Computed values

formula & symmetry & system & functional & remark & result \\
\hline
Mg3ZnSe4 & P-43m & on the lattice of ZnCd3Se4 & DFT (PBE) & - & harmonic average of the effective mass of holes over crystal directions 0.420 m₀; Voigt–Reuss–Hill shear modulus 18.67 GPa; polycrystalline Young's modulus (Hill) 47.36 GPa; stiffness matrix element C11 50.38 GPa; stiffness matrix element C12 26.00 GPa \\
MgZn$_2$O$_3$ (magnesium zinc oxide) & Cmc2$_1$ & +3% (001) biaxial strain & DFT (PBEsol) & doubtful: the differences between the cells may be largely numerical noise or rounding & harmonic average of the effective mass of holes over crystal directions 0.720 m₀ \\
ordered In$_{0.5}$Al$_{0.5}$N & Cm & - & DFT (PBE) & - & harmonic average of the effective mass of holes over crystal directions 0.501 m₀ \\
Ca2ZrTiO6 & I4/m & - & DFT (r2SCAN) & doubtful & harmonic average of the effective mass of holes over crystal directions 0.754 m₀ \\
CHfSiO$_6$ & P1 & +2% (100) biaxial strain & SCAN & - & harmonic average of the effective mass of holes over crystal directions 2.485 m₀ \\
ordered In$_{0.125}$Ga$_{0.75}$Al$_{0.125}$N & Cm & under uniaxial strain of +1.5% in the [100] direction & PBEsol+D3(BJ) & - & harmonic average of the effective mass of holes over crystal directions 0.509 m₀ \\
InAl3O6 & Cm & -1.5% biaxial strain in the (100) plane & DFT (PBEsol) & - & harmonic average of the effective mass of holes over crystal directions 2.961 m₀; strain energy 4.498 meV atom⁻¹; ⟨σ$_∥$⟩ (tension positive) -4.396 GPa \\
ordered Hf$_{0.25}$Zr$_{0.25}$Ti$_{0.5}$O$_2$ & C222 & - & DFT (r2SCAN) & doubtful & harmonic average of the effective mass of holes over crystal directions 2.740 m₀ \\
GaIn$_2$BAs$_4$ & I$\bar{4}$ & +2% (100) biaxial strain & AM05 & - & harmonic average of the effective mass of holes over crystal directions 0.064 m₀ \\
zinc metasilicate (ZnSiO$_3$) & Imm2 & - & PBEsol+D3 & - & harmonic average of the effective mass of holes over crystal directions 0.979 m₀ \\
yttrium orthotantalate (YTaO$_4$) & P2$_1$ & +1% (001) biaxial strain & revPBE & - & harmonic average of the effective mass of holes over crystal directions 2.027 m₀ \\
ordered TlMg$_{0.5}$Zn$_{0.5}$H$_3$ & Fm$\bar{3}$m & +0.8% (110) biaxial strain & DFT (PBEsol) & doubtful & harmonic average of the effective mass of holes over crystal directions 0.491 m₀ \\
silicon dioxide (SiO$_2$) & P6$_2$22 & - & DFT (PBEsol) & doubtful & harmonic average of the effective mass of holes over crystal directions 2.957 m₀ \\
ordered Sn$_{0.25}$Si$_{0.75}$O$_2$ & C2/m & pressurized to 9 GPa & WC & - & harmonic average of the effective mass of holes over crystal directions 1.305 m₀ \\
ordered MgSn$_{0.5}$Ge$_{0.5}$N$_2$ & Pc & - & DFT (PBE) & - & harmonic average of the effective mass of holes over crystal directions 0.527 m₀ \\
Ba$_3$ZrHf$_2$O$_9$ (barium zirconium hafnium oxide) & P4/mmm & ε = +3% along [001], all other strain components zero & revPBE & doubtful & harmonic average of the effective mass of holes over crystal directions 1.221 m₀ \\
AlBN$_2$ & P$\bar{6}$m2 & pressurized to 4 GPa & PW91 & - & harmonic average of the effective mass of holes over crystal directions 1.792 m₀ \\
Sr2HfTiO6 & Amm2 & +3% biaxial strain in the (001) plane & DFT (r2SCAN) & doubtful & harmonic average of the effective mass of holes over crystal directions 1.571 m₀ \\
YSc$_2$InN$_4$ (yttrium scandium indium nitride) & Pmm2 & +1% (001) biaxial strain & DFT (r2SCAN) & - & harmonic average of the effective mass of holes over crystal directions 0.397 m₀; strain energy 3.017 meV atom⁻¹; ⟨σ$_∥$⟩ (tension positive) 4.079 GPa \\
theta-aluminium oxide & - & +1.6% (001) biaxial strain & SCAN & - & harmonic average of the effective mass of holes over crystal directions 3.889 m₀ \\
Ga4AlAs5 & Imm2 & -2.25% uniaxial strain along [100] & DFT (PBEsol) & - & harmonic average of the effective mass of holes over crystal directions 0.099 m₀; strain energy 4.142 meV atom⁻¹; uniaxial stress (+ tensile, − compressive) -2.589 GPa \\
gallium(II) telluride (GaTe) & - & two-dimensional structure, biaxial in-plane strain ε = +2% & DFT (LDA) & - & harmonic average of the effective mass of holes over crystal directions 1.455 m₀ \\
WMoS3Se & - & sheet, +1.6% uniaxial strain in its plane, at right angles to a shortest lattice vector & DFT (r2SCAN) & - & harmonic average of the effective mass of holes over crystal directions 2.301 m₀; strain energy 2.926 meV atom⁻¹; σ$_{2D}$ (uniaxial, tensile positive) 2.020 N/m \\
ordered KCaCl$_{2.5}$Br$_{0.5}$ & Cmmm & - & rev-vdW-DF2 & doubtful & harmonic average of the effective mass of holes over crystal directions 1.627 m₀ \\
NaBiHf$_2$O$_6$ (sodium bismuth hafnium oxide) & R3 & pressurized to 4 GPa & DFT (LDA) & doubtful & harmonic average of the effective mass of holes over crystal directions 2.049 m₀ \\
lanthanum zirconium oxide (La$_2$Zr$_2$O$_7$) & Fd$\bar{3}$m & under uniaxial strain of -0.5% in the [111] direction & DFT (PBEsol) & doubtful & harmonic average of the effective mass of holes over crystal directions 0.803 m₀ \\
Ga$_4$ScAlN$_6$ (gallium scandium aluminum nitride) & Cm & ε = -3.6% along [001], all other strain components zero & r2SCAN+D3(BJ)-ATM & - & harmonic average of the effective mass of holes over crystal directions 0.926 m₀; strain energy 14.49 meV atom⁻¹; uniaxial stress (+ tensile, − compressive) -11.32 GPa \\
Ba3HfTi2O9 & P4/mmm & - & PBE+U & doubtful & harmonic average of the effective mass of holes over crystal directions 1.206 m₀ \\
ordered Sc$_{0.125}$Ga$_{0.375}$Al$_{0.5}$N & Cm & - & DFT (LDA) & - & harmonic average of the effective mass of holes over crystal directions 1.357 m₀ \\
ordered YIn$_{0.5}$Ga$_{0.5}$O$_3$ & P$\bar{6}$m2 & under uniaxial strain of +2% in the [1$\bar{1}$00] direction & DFT (r2SCAN) & - & harmonic average of the effective mass of holes over crystal directions 1.202 m₀; strain energy 2.465 meV atom⁻¹; uniaxial stress (+ tensile, − compressive) 3.163 GPa \\
ordered Mg$_{0.75}$Hg$_{0.25}$S$_{0.25}$Te$_{0.75}$ & Pmm2 & - & LAK & - & harmonic average of the effective mass of holes over crystal directions 0.462 m₀ \\
Ag$_2$BaGeS$_4$ & I$\bar{4}$2m & +2% (001) biaxial strain & DFT (PBEsol) & doubtful: the gap is so narrow that the bands may be inverted & harmonic average of the effective mass of holes over crystal directions 0.465 m₀ \\